Simulation summary

When the etch step (*O)2SiF2 + Cl(g) → (*O)SiClF2 + *O• (Cl• breaking the Si-O back bond, from the Si side) on low quartz SiO2(0001) with 9.7 F per square nanometre (1.44 nm² cell) is calculated with transition-state theory on HSE06-D3(BJ)//r2SCAN+rVV10 with a ωB97M-V cluster correction (remark: r2SCAN+rVV10 missed its lab check on barriers; semilocal DFT tends to lower or remove radicals' barriers; without the halogen atom's spin-orbit coupling), the log10 r (r in s⁻¹ per free site) from the gas phase at 1 Torr, 25 °C is -22.2, the log10 r (r in s⁻¹ per free site) from the gas phase at 1 Torr, 250 °C is -10.7 and the log10 r (r in s⁻¹ per free site) from the gas phase at 1 Torr, 600 °C is -4.5.
We ran transition-state theory on RPBE//r2SCAN+rVV10 on the reaction GeCl2(g) + Cl* → GeCl3* (insertion in a surface bond) at a surface Ge atom on Cl-covered Ge(110) (1.36 nm² cell) (remark: not checked against measurements; includes the strain of a crowded layer) and found that its log10 r (r in s⁻¹ per free site), from the gas phase at 1 Torr and 300 °C is -16.4, its log10 r (r in s⁻¹ per free site), from the gas phase at 1 Torr and 400 °C is -13.9 and its log10 r (r in s⁻¹ per free site), from the gas phase at 1 Torr and 500 °C is -12.0.
When the etch step (*Si)2(*SiF)SiF + CF3(g) → (*Si)(*SiF)SiF(CF3) + *Si• (CF3• breaking the Si-Si back bond) on dimerized Si(100)-(2×1) with one terminal Si-F bond per dimer atom (1.18 nm² cell) is calculated with transition-state theory on RPBE//r2SCAN+rVV10 (remark: r2SCAN+rVV10 missed its lab check on barriers; a lower path may exist; for an etchant aimed at that atom, though a free one may go elsewhere; semilocal DFT tends to lower or remove radicals' barriers), the log₁₀ of the barrier-crossing rate (s⁻¹ per free site) from the gas phase at 25 °C and 1 Torr is -15.6, the log₁₀ of the barrier-crossing rate (s⁻¹ per free site) from the gas phase at 250 °C and 1 Torr is -8.3 and the log₁₀ of the barrier-crossing rate (s⁻¹ per free site) from the gas phase at 600 °C and 1 Torr is -4.2.